Calculated properties

| crystal | space group | case | functional | Np IS vs. NpAl$_2$ [mm/s] |
|---|---|---|---|---|
| Np$_2$O$_2$Br$_5$ | C2/m | 237Np nuclear gamma resonance (NGR) spectrum | DFT-r2SCAN | -13 |
| Na$_6$NpO$_6$ | R$\bar{3}$ | 237Np nuclear gamma resonance (NGR) spectrum | DFT-r2SCAN | -61 |
| Na$_2$Cu$_2$NpTe$_4$ | P$\bar{1}$ | 237Np nuclear gamma resonance (NGR) spectrum | r2SCAN+rVV10 | 8 |
| Ba3NpO6 | C2/m | 237Np Mössbauer spectrum | DFT-r2SCAN | -62 |